r2SCAN+rVV10 run on BiTi5 (space group Cmmm, no. 65) finished: net magnetic moment μ = 0.00 μB per atom
HSE06+D3 run on Lu2Se2S (space group Immm) finished: net magnetic moment μ = 0.00 μB per atom
r²SCAN run on InTa8C4 (space group C2/m, no. 12) finished: net magnetic moment μ = 0.00 μB per atom
r2SCAN+rVV10 run on Al2Mg2Po5 (space group P-3m1, no. 164) finished: net magnetic moment μ = 0.00 μB per atom
HSE06+D3 run on tungsten(VI) nitride chloride (WNCl3) (space group P-1, no. 2) finished: net magnetic moment μ = 0.00 μB per atom
r²SCAN run on Zr5O2 (space group C2/c, no. 15) finished: net magnetic moment μ = 0.00 μB per atom
r²SCAN run on ZnLa2As4 (space group I-4m2, no. 119) finished: net magnetic moment μ = 0.00 μB per atom
r2SCAN0 run on Ba2Sn3O8 (space group P21/m) finished: net magnetic moment μ = 0.00 μB per atom
HSE06 run on ZnCu2SiTe2S2 (space group C2, no. 5) finished: net magnetic moment μ = 0.00 μB per atom
r²SCAN run on calcium squarate (CaC4O4) (space group I4/mcm, no. 140) finished: net magnetic moment μ = 0.00 μB per atom
r²SCAN run on Li2ZrWO6 (space group R3) finished: net magnetic moment μ = 0.00 μB per atom
r²SCAN run on GaPd4Mn2Sb (space group R-3m, no. 166) finished: net magnetic moment μ = 1.11 μB per atom
r2SCANh run on AlZnON (space group Pca21, no. 29) finished: net magnetic moment μ = 0.00 μB per atom
r2SCAN+rVV10 run on GaPbSb (space group I4mm) finished: net magnetic moment μ = 0.00 μB per atom
r2SCAN+rVV10 run on Al2SiTe (space group P-3m1, no. 164) finished: net magnetic moment μ = 0.00 μB per atom
r²SCAN run on Os3Mn (space group P63/mmc, no. 194) finished: net magnetic moment μ = 0.28 μB per atom
r²SCAN run on Pt3Ca5 (space group I4/mcm, no. 140) finished: net magnetic moment μ = 0.00 μB per atom
r²SCAN run on SnMgLi2S4 (space group I-4, no. 82) finished: net magnetic moment μ = 0.00 μB per atom
r2SCAN+rVV10 run on MgSc2S4 (space group Fd-3m) finished: net magnetic moment μ = 0.00 μB per atom
r2SCAN+rVV10 run on Na2KP (space group Pmmn, no. 59) finished: net magnetic moment μ = 0.00 μB per atom
r2SCAN+U run on Mo2LaO6 (space group P21, no. 4) finished: net magnetic moment μ = 0.00 μB per atom
r2SCAN+rVV10 run on Cd4RbP3 (space group P4/mmm, no. 123) finished: net magnetic moment μ = 0.00 μB per atom
r²SCAN run on Pd2CaGe2 (space group I4/mmm, no. 139) finished: net magnetic moment μ = 0.00 μB per atom
optB86b-vdW run on Y4As3 (space group R-3m, no. 166) finished: net magnetic moment μ = 0.00 μB per atom
r2SCAN+rVV10 run on γ-barium aluminum pentafluoride finished: net magnetic moment μ = 0.00 μB per atom
r²SCAN run on Ga4HgAs4Se (space group R3m, no. 160) finished: net magnetic moment μ = 0.00 μB per atom
r2SCAN+rVV10 run on Ga2TeSe2 (space group Cc, no. 9) finished: net magnetic moment μ = 0.00 μB per atom
r²SCAN run on Pr3In2Sn3 (space group Cmcm) (remark: 4f moments left out) finished: net magnetic moment μ = 0.00 μB per atom
HSEsol run on SnAgF6 (space group P-1, no. 2) finished: net magnetic moment μ = 0.00 μB per atom
r2SCAN+rVV10 run on Ge5Te6 (space group P-3m1) finished: net magnetic moment μ = 0.00 μB per atom
r²SCAN run on Rb2PdTe2 (space group Immm) finished: net magnetic moment μ = 0.00 μB per atom
r2SCAN+rVV10 run on PdGe2 (space group Pnnm, no. 58) finished: net magnetic moment μ = 0.00 μB per atom